Formula, Method, Remark, Thermochemical threshold at 0 K [eV]
electron-impact ion-pair formation from gas-phase SnF₄(C₂H₄) giving SnF₃(C₂H₄)⁺ and F⁻, B2GP-PLYP-D3(BJ)//ωB97X-D3(BJ), not checked against measurements, 9.27
electron-impact cracking of FeBr₂ gas to FeBr⁺ + Br + 2e⁻, ωB97M-V//ωB97X-D3(BJ), not checked against measurements, 11.83
the gas-phase dissociative electron attachment e⁻ + SnH2 → SnH⁻ + H, CCSD(T)//ωB97X-D3(BJ), not checked against measurements, 1.41
the gas-phase dissociative electron attachment e⁻ + LaCp3 → LaCp2 + Cp⁻, r2SCAN-D4//ωB97X-D3(BJ), not checked against measurements, 2.28